Simulation summary

- (Sc, W) co-doped rutile TiO2 with 2 Sc and 1 W on Ti sites in 16 formula units, lowest arrangement found, stress-free, space group Cm, the ideal rutile cell's axes a ≤ b: DFT-LDA (remark: the same calculation in r2SCAN+rVV10 missed its lab check; the rutile cell can't hold a distortion that may lower it; functionals disagree on how polar it is; the cell is polar, so this may be a frozen ferroelectric's response; undoped rutile TiO2 comes out much too soft) soft-mode frequency along the a axis 51 cm^-1, soft-mode frequency along the b axis 51 cm^-1, frequency of the soft mode polarized along c 42 cm^-1, soft-mode share of the a-axis lattice permittivity 0.30, proportion of the ionic dielectric response along b arising from the soft phonon 0.30, proportion of the ionic dielectric response along c arising from the soft phonon 0.79
- (001) CaTiO3/CaZrO3 perovskite SL, 1 and 1 cation planes in turn, stress-free, space group P21, pseudocubic axes a ≤ b: DFT-LDA (remark: the same calculation in r2SCAN+rVV10 missed its lab check; the cell is polar, so this may be a frozen ferroelectric's response) soft-mode frequency along the a axis 68 cm^-1, soft-mode frequency along the b axis 129 cm^-1, frequency of the soft mode polarized along c 184 cm^-1, soft-mode share of the a-axis lattice permittivity 0.14, proportion of the ionic dielectric response along b arising from the soft phonon 0.10, proportion of the ionic dielectric response along c arising from the soft phonon 0.14
- perovskite CaTiO3 with 1 C for Ti in 8 formula units, stress-free, space group P1, pseudocubic axes a ≤ b ≤ c: DFT-LDA (remark: the same calculation in r2SCAN+rVV10 missed its lab check; the cell is polar, so this may be a frozen ferroelectric's response) soft-mode frequency along the a axis 212 cm^-1, soft-mode frequency along the b axis 125 cm^-1, frequency of the soft mode polarized along c 85 cm^-1, soft-mode share of the a-axis lattice permittivity 0.19, proportion of the ionic dielectric response along b arising from the soft phonon 0.12, proportion of the ionic dielectric response along c arising from the soft phonon 0.33
- perovskite (BaTiO3)_8 containing 2 Ba-site La and 2 Ti-site Sc, one quasi-random cell, stress-free, space group Cm, pseudocubic axes a ≤ b ≤ c: GGA-PBEsol (remark: the same calculation in r2SCAN+rVV10 missed its lab check; the cell is polar, so this may be a frozen ferroelectric's response) soft-mode frequency along the a axis 82 cm^-1, soft-mode frequency along the b axis 82 cm^-1, frequency of the soft mode polarized along c 64 cm^-1, soft-mode share of the a-axis lattice permittivity 0.11, proportion of the ionic dielectric response along b arising from the soft phonon 0.11, proportion of the ionic dielectric response along c arising from the soft phonon 0.29
- perovskite (BaTiO3)_8 containing 2 Ba-site Sr and 2 Ti-site Hf, one quasi-random cell, stress-free, space group Cm, pseudocubic axes a ≤ b ≤ c: r2SCAN+rVV10 (remark: this method missed its lab check; the cell is polar, so this may be a frozen ferroelectric's response) soft-mode frequency along the a axis 193 cm^-1, soft-mode frequency along the b axis 193 cm^-1, frequency of the soft mode polarized along c 160 cm^-1, soft-mode share of the a-axis lattice permittivity 0.13, proportion of the ionic dielectric response along b arising from the soft phonon 0.13, proportion of the ionic dielectric response along c arising from the soft phonon 0.32
- rutile TiO2 with 2 Al for Ti and 1 Mo for Ti in 8 formula units, lowest arrangement found, stress-free, space group Imm2, the ideal rutile cell's axes a ≤ b: r2SCAN+rVV10 (remark: this method missed its lab check; another form of the cell is lower in this method; functionals give different space groups; the cell is polar, so this may be a frozen ferroelectric's response; undoped rutile TiO2 comes out much too soft) soft-mode frequency along the a axis 81 cm^-1, soft-mode frequency along the b axis 81 cm^-1, frequency of the soft mode polarized along c 138 cm^-1, soft-mode share of the a-axis lattice permittivity 0.64, proportion of the ionic dielectric response along b arising from the soft phonon 0.64, proportion of the ionic dielectric response along c arising from the soft phonon 0.33
- bismuth- and potassium-codoped perovskite BaZrO3, 1 Bi and 1 K for Ba per 8 formula units, lowest arrangement found, stress-free, space group Pm, pseudocubic axes a ≤ b ≤ c: DFT-LDA (remark: the same calculation in r2SCAN+rVV10 missed its lab check; the cell is polar, so this may be a frozen ferroelectric's response) soft-mode frequency along the a axis 129 cm^-1, soft-mode frequency along the b axis 128 cm^-1, frequency of the soft mode polarized along c 134 cm^-1, soft-mode share of the a-axis lattice permittivity 0.13, proportion of the ionic dielectric response along b arising from the soft phonon 0.12, proportion of the ionic dielectric response along c arising from the soft phonon 0.10